Task: estimate the AMSET without the carriers' screening of phonons (r²SCAN's bands fitted to HSE06's, with spin-orbit coupling) result for AgScSe2 (R-3m, No. 166) (temperature: 600, bands: hse06, carriers: electrons, doping: 19).
Answer: AMSET thermopower at n = 10¹⁹ cm⁻³ and T = 600 K -534 μV K⁻¹, AMSET-calculated power factor (PF) at 600 K, maximised over electron concentration 17.7 μW/(cm K²) and maximum figure of merit zT under electron doping at 600 K using an assumed lattice thermal conductivity 0.64